Computed values

Mg3GeN (Pm-3m, cubic), (110) surface plane, terminated by a half-occupied layer of Mg, with MgGeN beneath
functional: r²SCAN
specific surface energy: 1.20 J/m^2

C10H12MnN2O6 (C2/c), (100) surface, ending in half a plane of H over H
functional: r2SCAN+rVV10
specific surface energy: 0.17 J/m^2

Al3CuNi2 (P4/mmm, tetragonal), (110) surface plane, Al3CuNi2-terminated, with Al3CuNi2 beneath
functional: r²SCAN
specific surface energy: 1.55 J/m^2

parakeldyshite (ZrNa2Si2O7) (P-1, triclinic), (001) surface plane, NaO-terminated, with SiO beneath
functional: r²SCAN
specific surface energy: 1.01 J/m^2

MgCuP (Pnma), (210) surface, ending in P over Mg
functional: r²SCAN
specific surface energy: 0.75 J/m^2

ZnCoSr2N (P4/mmm, tetragonal), (001) surface plane, terminated by a half-occupied layer of CoZn, with Sr2N beneath
functional: r²SCAN
specific surface energy: 1.03 J/m^2

PdSe (P42/m, tetragonal), (001) surface plane, terminated by a half-occupied layer of Pd, with 2 Se beneath
functional: r²SCAN
specific surface energy: 0.90 J/m^2

Fe2Si (P-3m1, trigonal), (11-20) surface plane, Fe2Si-terminated, with Fe2Si beneath
functional: r²SCAN
specific surface energy: 2.24 J/m^2

MgK2Cl4 (I4/mmm, tetragonal), (001) surface plane, Cl-terminated, with K beneath
functional: r2SCAN+rVV10
specific surface energy: 0.20 J/m^2

Co3Pt5 (Cmmm), (221) surface, ending in Co3Pt5 over Co3Pt5
functional: r²SCAN
specific surface energy: 1.74 J/m^2

Pd2Y7Se2 (Imm2, orthorhombic), (100) surface plane, Pd2Y7Se2-terminated, with Pd2Y7Se2 beneath
functional: r²SCAN
specific surface energy: 1.13 J/m^2

Sn5Zn2Hg3Cu10S20 (C2, monoclinic), (001) surface plane, terminated by a half-occupied layer of Hg, with S, Cu, S, Sn, S, Cu, S, Hg, S, Cu, S, Sn and S beneath
functional: r²SCAN
specific surface energy: 0.48 J/m^2

Pt3B2 (R-3c, rhombohedral), (0001) surface plane, B-terminated, with 3 Pt beneath
functional: r²SCAN
specific surface energy: 1.56 J/m^2

LiSiB6 (Cmce, orthorhombic), (001) surface plane, LiB2-terminated, with B beneath
functional: r²SCAN
specific surface energy: 3.04 J/m^2

MgAlO(PO4) (P21/c), (010) surface, ending in O over O and AlO
functional: r²SCAN
specific surface energy: 1.34 J/m^2

Al2Zn2Sm (I4/mmm, tetragonal), (112) surface plane, Zn-terminated, with SmAl2 beneath
functional: r²SCAN
specific surface energy: 1.28 J/m^2

antiperovskite SnBa3O, (111) surface plane, terminated by a half-occupied layer of O, with Ba3Sn beneath
functional: r2SCAN+rVV10
specific surface energy: 0.81 J/m^2

orthorhombic AlDyO3, (110) surface plane, O-terminated, with a half-occupied layer of O and Dy beneath
functional: r²SCAN
specific surface energy: 2.03 J/m^2

MnBaO2Se (Cmcm, orthorhombic), (010) surface plane, Se-terminated, with Ba beneath
functional: r²SCAN
specific surface energy: 0.38 J/m^2

WNiLaNaO6 (P21/m, monoclinic), (100) surface plane, terminated by 2 O, with O and Na beneath
functional: r2SCAN+U
specific surface energy: 1.21 J/m^2

stannite Cu2CdSnS4 (I-42m), (001) surface, ending in half a plane of Cu over 2 S
functional: r²SCAN
specific surface energy: 0.33 J/m^2

C11H10Cl2CuIN2S2 (P-1, triclinic), (1-10) surface plane, H-terminated, with HI beneath
functional: r2SCAN+rVV10
specific surface energy: 0.10 J/m^2

Ag3Sb (Pmmn, orthorhombic), (001) surface plane, AgSb-terminated, with 2 Ag beneath
functional: r²SCAN
specific surface energy: 0.46 J/m^2

Ni2SiO4 spinel, (111) surface plane, terminated by a half-occupied layer of Ni, with 4 O beneath
functional: r2SCAN+U
specific surface energy: 2.01 J/m^2

SrBa2Sb2 (P21/c, monoclinic), (010) surface plane, Ba-terminated, with Ba and Sr beneath
functional: r2SCAN+rVV10
specific surface energy: 0.62 J/m^2

TiGeSi (Cmcm), (001) surface, ending in TiGeSi over TiGeSi
functional: r²SCAN
specific surface energy: 1.44 J/m^2

PbTe3 (P4/mmm, tetragonal), (110) surface plane, PbTe3-terminated, with PbTe3 beneath
functional: r2SCAN+rVV10
specific surface energy: 0.33 J/m^2

C2H6K3O8P (P-1, triclinic), (100) surface plane, H-terminated, with a half-occupied layer of O and K beneath
functional: r2SCAN+rVV10
specific surface energy: 0.31 J/m^2

PdBa8O2 (C2/m, monoclinic), (010) surface plane, terminated by 2 Ba, with Ba4PdO2 beneath
functional: r2SCAN+rVV10
specific surface energy: 0.32 J/m^2

Ni3Zn2O8 (P63mc, hexagonal), (10-10) surface plane, terminated by a half-occupied layer of O, with O beneath
functional: r2SCAN+U
specific surface energy: 1.72 J/m^2

Y2Ni2Au (Cmmm), (110) surface, ending in Y over Ni
functional: r²SCAN
specific surface energy: 1.53 J/m^2

RhRu2LaB2 (Cmmm, orthorhombic), (110) surface plane, terminated by a half-occupied layer of LaRu, with B beneath
functional: r²SCAN
specific surface energy: 2.22 J/m^2